Simulation summary

Within PBEsol, Ga₂Al₂B₃As₇ (I-4m2, tetragonal) (ε_[100] = +1.2%, uniaxial) is found to have a calculated band-gap energy of 0.5 eV.